With HSE06, we obtain for As at the O position in monoclinic HfO2 (space group P21/c, monoclinic) (3-coordinate O site, mean O–Hf bond length 2.08 Å, spin-only moments 1 μB (charge +2) and 0 μB (charge +1), charge +1 in a higher-lying local minimum) (remark: it has rearranged away from the named sites; one charge is never the lowest (negative U); the host also self-traps holes; such energies were too low in their lab check) a classical (Franck-Condon) emission energy for radiative hole capture at charge +1 of 1.82 eV and a vertical photoionization energy for hole emission from charge state +2 of 3.67 eV.